First-principles data

Mg3Sc4Rh [P4/mmm, tetragonal] by DFT (LDA) => density of states within about 0.4 eV of the Fermi level 0.976 states/eV per atom
BaCd2 [Imma], Sr substituting for Ba, 1 in 8 by PET-OMat-S (machine-learned potential) => substitution energy 0.0 eV